Simulation summary

[RPBE] Ag (space group Fm-3m), in shear on (111) along [-1-12], other stresses relaxed (remark: past the first instability in r2SCAN): true shear stress τ at γ = 14% = 2.85 GPa, true shear stress τ at γ = 17.5% = 3.34 GPa, true shear stress τ at γ = 21% = 3.65 GPa, true shear stress τ at γ = 24.5% = 3.73 GPa, true shear stress τ at γ = 28% = 3.67 GPa, true shear stress τ at γ = 31.5% = 3.47 GPa
[RPBE] hafnium disilicide (HfSi₂) (space group Cmcm), C49 structure, axes c < a < b, in shear on (010) along [100], other stresses relaxed: true shear stress τ at γ = 1.4% = 1.43 GPa, true shear stress τ at γ = 3.5% = 3.54 GPa, true shear stress τ at γ = 7% = 6.79 GPa, true shear stress τ at γ = 10.5% = 9.57 GPa, true shear stress τ at γ = 14% = 11.8 GPa, true shear stress τ at γ = 17.5% = 13.3 GPa
[r²SCAN] CuBe (space group Pm-3m), in shear on (112) along [-1-11], other stresses relaxed: true shear stress τ at γ = 17.5% = 3.94 GPa, true shear stress τ at γ = 21% = 4.36 GPa
[r²SCAN] cobalt (Co) (space group P6₃/mmc), sheared along [0001] on (112̄0), cell otherwise free to relax: true shear stress τ at γ = 1.4% = 1.30 GPa, true shear stress τ at γ = 3.5% = 3.04 GPa, true shear stress τ at γ = 7% = 5.29 GPa, true shear stress τ at γ = 8.8% = 6.22 GPa, true shear stress τ at γ = 10.5% = 6.80 GPa
[r²SCAN] zinc(II) selenide (ZnSe) (space group F4̄3m), sheared along [11̄0] on (111), cell otherwise free to relax: true shear stress τ at γ = 42% = 5.08 GPa, true shear stress τ at γ = 45.5% = 4.71 GPa
[r²SCAN] niobium disilicide (NbSi₂) (space group P6₂22), C40 crystal, shear plane (0001), shear direction [011̄0], cell otherwise free to relax: true shear stress τ at γ = 24.5% = 19.0 GPa
[RPBE] aluminum nitride (AlN) (space group P6₃mc), ordered alloy formed by replacing 1 out of every 4 Al atoms with B, wurtzite, neutral Al₃BN₄ cell (Cm), whole (0001) planes of B, shear on the (101̄0) plane in the [1̄21̄0] direction, other stresses relaxed (remark: the cell distorts with no load, and only one orientation of that was followed; B has broken a bond, so the cell is no longer wurtzite): true shear stress τ at γ = 21% = 11.0 GPa, true shear stress τ at γ = 22.8% = 10.8 GPa, true shear stress τ at γ = 24.5% = 10.4 GPa
[r²SCAN] aluminum arsenide (AlAs) (space group F4̄3m), sheared along [110] on (001), cell otherwise free to relax: true shear stress τ at γ = 21% = 10.8 GPa, true shear stress τ at γ = 24.5% = 12.0 GPa, true shear stress τ at γ = 28% = 12.9 GPa, true shear stress τ at γ = 31.5% = 13.3 GPa, true shear stress τ at γ = 35% = 13.3 GPa, true shear stress τ at γ = 38.5% = 11.5 GPa
[RPBE] niobium metal (Nb) (space group Im3̄m), sheared along [11̄0] on (110), cell otherwise free to relax: true shear stress τ at γ = 1.4% = 0.78 GPa, true shear stress τ at γ = 3.5% = 1.85 GPa
[GGA-PBEsol] NbN (space group Fm-3m), in shear on (111) along [-1-12], other stresses relaxed (remark: in r2SCAN the structure is unstable, or nearly so, even before it's strained): true shear stress τ at γ = 35% = 24.6 GPa
[RPBE] barium titanium oxide (BaTiO₃) (space group P4mm), tetragonal perovskite cell, (010) plane sheared in [101], only that shear stress nonzero (remark: in r2SCAN the structure is unstable, or nearly so, even before it's strained): true shear stress τ at γ = 1.4% = 0.08 GPa
[GGA-PBEsol] lithium fluoride (LiF) (space group Fm3̄m), sheared along [110] on (001), cell otherwise free to relax: true shear stress τ at γ = 21% = 9.37 GPa, true shear stress τ at γ = 22.6% = 9.43 GPa, true shear stress τ at γ = 24.5% = 9.34 GPa, true shear stress τ at γ = 28% = 8.66 GPa
[RPBE] BeTe (space group F-43m), in shear on (111) along [-1-12], other stresses relaxed: true shear stress τ at γ = 1.4% = 0.48 GPa, true shear stress τ at γ = 3.5% = 1.23 GPa, true shear stress τ at γ = 7% = 2.55 GPa, true shear stress τ at γ = 10.5% = 3.92 GPa, true shear stress τ at γ = 14% = 5.32 GPa, true shear stress τ at γ = 17.5% = 6.68 GPa
[RPBE] tin (Sn) (space group I4₁/amd), β-Sn structure, shear on the (010) plane in the [001] direction, all other stress components relaxed (remark: so low a stress is rough, and there may be a later peak): true shear stress τ at γ = 1.4% = 0.26 GPa, true shear stress τ at γ = 3.5% = 0.61 GPa, true shear stress τ at γ = 4.4% = 0.72 GPa
[r²SCAN] titanium aluminide (TiAl) (space group P4/mmm), L1_0, shear on (110) along [11̄0] with the remaining stress components relaxed to zero (remark: run without spin, though a magnetic state lies lower at the highest stress): true shear stress τ at γ = 1.4% = 0.70 GPa, true shear stress τ at γ = 3.5% = 1.65 GPa, true shear stress τ at γ = 7% = 3.04 GPa, true shear stress τ at γ = 10.5% = 4.49 GPa, true shear stress τ at γ = 14% = 5.89 GPa, true shear stress τ at γ = 17.5% = 6.99 GPa
[r²SCAN] iridium monosilicide (IrSi) (space group Pnma), MnP-type, b < a < c, (101)[010] shear, all other stress components relaxed: true shear stress τ at γ = 1.4% = 1.60 GPa, true shear stress τ at γ = 3.5% = 3.93 GPa, true shear stress τ at γ = 7% = 7.38 GPa, true shear stress τ at γ = 10.5% = 9.71 GPa, true shear stress τ at γ = 14% = 10.8 GPa